Computed values

Compound & Space group & Method & Magnetic moment [μ_B/atom] \\
\hline
orthorhombic ZrFe$_2$Al$_5$ & Cmme & r²SCAN & 0.0 \\
tetragonal Nb$_4$MnPt$_5$ & P4/mmm & r²SCAN & 0.0 \\
monoclinic Zr$_2$Co$_2$Ni & C2/c & r²SCAN & 0.0 \\
monoclinic Na$_2$ScPuSe$_4$ & P2/m & r2SCAN+rVV10 & 0.6 \\
trigonal CsNaNpCl$_6$ & P$\bar{3}$1c & r2SCAN+U & 0.3 \\
orthorhombic LiBa$_3$Ru$_2$O$_9$ & Cmcm & r²SCAN & 0.0 \\
tetragonal FeRh$_5$Zn$_4$ & P4/mmm & r²SCAN & 0.5 \\
monoclinic SrFe$_2$(SeO$_3$)$_4$ & P2/m & r2SCAN+U & 0.0 \\
tetragonal TiZn & P4/mmm & r²SCAN & 0.0 \\
tetragonal NiRh$_4$Zn$_2$Ge & P4/mmm & r²SCAN & 0.3 \\
triclinic Ni$_2$PtSe$_4$ & P$\bar{1}$ & r²SCAN & 0.0 \\
trigonal Rb$_3$YbV$_2$O$_8$ & P$\bar{3}$m1 & r²SCAN & 0.1 \\